{"compound": "WF6 adsorbed on amorphous Al2O3 with 7.2 OH per nm²", "system": "coverage 0.90 per nm², intact", "method": "r²SCAN+rVV10", "remark": "one small patch, and a learned potential made the glass; the surface is metastable, as it has a lower form; a bond of the surface opens", "total Bader charge summed over the adsorbate atoms, net of nuclear charge [e]": -0.25, "adsorbate-induced shift of the vacuum level [eV]": 0.44}
{"compound": "BuPO3H2 adsorbed on TiN(111), with a full layer of NH in the places of the next N", "system": "coverage 0.68 per nm², intact", "method": "r²SCAN+rVV10", "remark": "an idealized termination", "total Bader charge summed over the adsorbate atoms, net of nuclear charge [e]": -0.07, "work function change upon adsorption [eV]": 0.26}